Computed values

PBEsol predicts that InAl5N6 in #8 (-1.5% [100] uniaxial strain, lateral dimensions fixed) has a ΔE vs. the undeformed cell of 2.856 meV per atom and a uniaxial stress σ (positive in tension) of -5.281 GPa.
SevenNet-0+D3(BJ) (machine-learned potential) gives hexagonal BaTiS3 in P63/mmc (+1% uniaxial strain along [1-100], other dimensions held) a ΔE vs. the undeformed cell of 0.552 meV per atom and a uniaxial stress σ (positive in tension) of 0.776 GPa.